Calculated properties

| formula | space group | functional | remark | result |
|---|---|---|---|---|
| Zn2Mg5O7 | R-3m, No. 166 | optB88-vdW | doubtful: it includes the strain energy of another functional's geometry | heat of formation -2.7 eV/atom |
| MgSi3 | P-6m2, No. 187 | RPBE | - | V/N 17 A^3/atom |